According to r²SCAN+rVV10//rev-vdW-DF2, the Al3Ta (211) surface (space group I4/mmm, no. 139) (outer planes as cut: Ta/Al/Al/Al at depths of 0.0/0.4/0.8/1.3 Å, axes: 3.8 × 3.8 × 8.6 Å) (remark: not checked against measurements) has an E_surf (at mid-range chemical potentials) of 3.0 J/m^2.
At the rev-vdW-DF2 level, the reaction SiCl3N(C(CH3)(NCH3))(CH3)* → SiCl2N(C(CH3)(NCH3))(CH3)* + Cl* on Ni-terminated δ-Ni2Si(100) (axes b < a < c) (remark: DFT didn't follow the whole path) shows a transition-state Si–Cl bond length for the bond being broken of 2.12 Å, a magnitude of the imaginary frequency at the transition state in the rigid-slab approximation of 57 cm-1, a q_Bader(ads) at the TS of -0.09 e and a change in forward activation energy on including zero-point energy of -0.01 eV.
At the optB88-vdW//rev-vdW-DF2 level, NHN* dissociation to NH* + N* at the (111) surface of copper (remark: the same calculation in rev-vdW-DF2 missed its lab check) shows an activation energy (Ea) relative to the adsorbed reactant state of 1.24 eV.
At the r²SCAN+rVV10 level, a freestanding (100)-oriented antipolar Pbca HfO2 thin film with a thickness of 8 cation layers (indices based on a 10.0 × 5.2 × 5.0 Å unit cell, bare surfaces) (remark: not checked against measurements; the k-mesh can miss a band edge) shows an ionisation potential averaged over the two faces of 7.45 eV, an EA (average of both surfaces) of 3.14 eV and a theoretical electronic band gap (counting any surface states) of 4.3 eV.
At the RPBE//r²SCAN+rVV10 level, the reaction SiH3* → SiH2* + H* (decomposition of an adsorbed fragment; the group's H moves to a surface Si atom that is bonded to its site, and its Si atom bonds to a surface Si atom that is bonded to its site) at neighbouring atoms of two dimers in one row (Si-SiH3 and Si-H) on otherwise clean Si(001)-2×1 (2.36 nm² cell) (remark: r2SCAN+rVV10 missed its lab check on barriers; a state with two lone dangling bonds may have a lower, spin-polarized form) shows an activation energy of 0.58 eV and an activation energy of the reverse reaction of 0.55 eV.
At the scalar-relativistic LDA level, the Si–Os pair (neutral atoms, isolated) (lowest-energy state found, with respect to the isolated atoms) (remark: not checked against measurements; lacks spin-orbit coupling, which matters here) shows a potential energy of interaction with the atoms 0.9 Å apart of 182.1 eV, a potential energy of interaction with the atoms 1 Å apart of 111.7 eV, a potential energy of interaction with the atoms 1.1 Å apart of 68.33 eV, a potential energy of interaction with the atoms 1.2 Å apart of 41.47 eV, a potential energy of interaction with the atoms 1.3 Å apart of 24.73 eV and a potential energy of interaction with the atoms 1.4 Å apart of 13.59 eV.
According to harmonic transition-state theory on r²SCAN+rVV10//rev-vdW-DF2, the decomposition of chemisorbed or physisorbed SiHF to surface-bound SiH and F on Co/Si-terminated CoSi(100) (remark: the same calculation in rev-vdW-DF2 missed its lab check on barriers; the slab's lower magnetic state isn't used) has a base-10 logarithm of the forward reaction rate constant in s⁻¹ at 200 °C of 4.9, a base-10 logarithm of the forward reaction rate constant in s⁻¹ at 300 °C of 6.3, a base-10 logarithm of the forward reaction rate constant in s⁻¹ at 400 °C of 7.3 and a log10(k_rev/s⁻¹) at 300 °C, per site at unit coverages of 9.7.
At the harmonic transition-state theory on RPBE//rev-vdW-DF2 level, the reaction HCl* + O* → OH* + Cl* on Ir(111) shows a common logarithm of the rate constant of the forward reaction in s⁻¹ per site, at 200 °C and unit coverages of 10.0, a common logarithm of the rate constant of the forward reaction in s⁻¹ per site, at 300 °C and unit coverages of 10.2, a common logarithm of the rate constant of the forward reaction in s⁻¹ per site, at 400 °C and unit coverages of 10.3 and a log10(k_rev/s⁻¹) at 300 °C, per site at unit coverages of 5.9.
According to transition-state theory on optB88-vdW//r²SCAN+rVV10, the reaction MoCl5 → MoCl5* (between the inhibitors) at a full inhibitor layer of butylamine (bound by BuNH2 → C4H10N* + ½ H2; 5.9 per nm²) on clean Mo(110) (supercell area 1.54 nm², p_gas = 10 Pa) (remark: not checked against measurements; each molecule is taken to wait as the bound ion; from a constrained structure, not a true saddle; the adsorbed precursor is ionized, so this holds only at about one per cell; the inhibitors move aside, over an unknown barrier; the top may be a constrained point on the way into the layer; with estimated vibrations) has a common logarithm of the net per-site reaction rate in s⁻¹ at 250 °C, competition from other reactions ignored of -12.0, a common logarithm of the net per-site reaction rate in s⁻¹ at 400 °C, competition from other reactions ignored of -8.8 and a common logarithm of the net per-site reaction rate in s⁻¹ at 550 °C, competition from other reactions ignored of -7.3.
At the r²SCAN+rVV10 level, the reaction N-H* + Ru(EtCp)(dmpd) → N-Ru(EtCp)* + Hdmpd (Ru(EtCp)(dmpd) = (2,4-dimethylpentadienyl)(ethylcyclopentadienyl)ruthenium) at a full inhibitor layer of acetylacetone (enol) (bound by Hacac + NH2* → C5H7O2* + NH3; 3.4 per nm²), less one molecule per cell, on amorphous Si3N4 with 4.3 NH2 and 4.3 NH per nm² (1.16 nm² cell) (remark: not checked against measurements; a higher saddle may lie on the way; from a constrained structure, not a true saddle; its edge-sharing tetrahedra may be unusually reactive; one patch of a glass that a learned potential made; the constraint may raise the top; the slab has a lower form) shows a transition-state energy relative to the separated reactants of 2.04 eV and a ΔE‡ shift of the TS level by the inhibitor (inhibited − uninhibited, best site on each) of 1.73 eV.
According to LAK on r²SCAN geometries, an O atom (bonded to 1 In, 1 Ga and 1 Zn; to 2 In and 1 Zn without the defect; 2.56 Å from the defect) at an O vacancy holding one H (charge -1; as H on metal; the missing O was bonded to 3 In and 1 Zn; nearest metals Zn at 1.9 Å, In at 2.2 Å, In at 2.2 Å, In at 2.8 Å and Zn at 3.5 Å) in amorphous indium gallium zinc oxide with an atomic ratio of In:Ga:Zn = 2:1:1 (remark: such values missed their lab check; a learned potential made the glass; it may ionize in a larger cell; metals trap two of the electrons, and in HSE06 such forms are almost never as stable as charge +1; the sign means little, as η is near 1) has a NQCC C_Q for ¹⁷O of -2.10 MHz.
According to HSE06 on r²SCAN geometries, an In atom (bonded to 5 O; 2.50 Å from the defect) at interstitial H (charge +1; as a hydroxyl; nearest metals In at 2.5 Å, In at 2.7 Å, In at 2.7 Å, Ga at 2.8 Å and Ga at 2.9 Å) in amorphous In-Ga oxide (In:Ga = 3:1) (remark: such values missed their lab check, which had only other elements; a learned potential made the glass; includes a lasting rearrangement of the glass) has a C_Q(¹¹⁵In) of -287 MHz.